DFT results

α-cristobalite SiO2(101) slab terminated with F at an areal density of 4.9 nm⁻², etch step (*O)SiF3 + H2O(g) → *OH + SiF3(OH)(g) (H2O breaking the last Si-O back bond; once the site has reacted with 2 HF), cell area 1.63 nm² by RPBE//r2SCAN+rVV10 (remark: not checked against measurements) => adsorption energy E_ads before reaction (negative = exothermic) -0.02 eV, energy of the separated products relative to the separated reactants -0.17 eV, reaction energy E_rxn (separated reactants to separated products, best of the sites sampled) -0.20 eV, adsorbed product complex energy with respect to the isolated reactants -0.17 eV, energy required to desorb the volatile reaction product 0.00 eV
H-covered Si(100)-(2×1) at 1 ML (one H per dimer atom), reaction Si-H* + MgCp2 → Si-Mg(C5H5)* + CpH (ligand exchange on a hydrogen-ended surface), 1.18 nm² supercell by rev-vdW-DF2//r2SCAN+rVV10 (remark: not checked against measurements) => E_ads before reaction (negative = bound) -0.47 eV, overall reaction energy, from separated reactants to separated products 0.51 eV, product-complex energy relative to the separated reactants (products adsorbed, not yet desorbed) 0.18 eV, energy cost of desorbing the gaseous product from the surface 0.33 eV